{"formula": "vacant N site near the interface of SiO₂ on Si₃N₄", "case": "6.2 Å from interface 2 in a-Si₃N₄, coordinated by 3 Si", "xc": "TASK", "remark": "one site in one model; a metastable level in HSE06; the same calculation in HSE06 missed its lab check", "defect level (-1/-2) above EV of a-Si₃N₄ [eV]": 2.74, "defect level (-2/-3) above EV of a-Si₃N₄ [eV]": 2.88}